Simulation summary

Formula & System & Method & Remark & Result \\
\hline
Ta(CH$_{3}$)$_{3}$Cl$_{2}$* + Al* → Ta(CH$_{3}$)$_{3}$Cl* + AlCl* on Al-terminated Al$_{3}$Ta(110) with an Al precoverage of 17.2 per nm² & in-plane cell area 1.4 nm² & r2SCAN+rVV10//rev-vdW-DF2 & the same calculation in rev-vdW-DF2 missed its lab check on clean surfaces' barriers; a lower path, on which other bonds change too, may exist; the clean surface's value is doubtful; it binds differently on the clean surface & change in apparent activation energy relative to the clean surface, both measured from the gas phase 0.56 eV \\
aqueous equilibrium [Ni(C2H4NO2)2(H2O)2] + C2H4NO2⁻ ⇌ [Ni(C2H4NO2)3]⁻ + 2 H2O & ligand, in any protonation state: glycinate & r2SCAN-D4/SMD//B3LYP-D4 with 12 explicit outer waters & the same calculation in ωB97M-V/SMD missed its lab check; the method's mean absolute error on like measurements is 2.9 log units & log K for binding at 25 °C 6.7 \\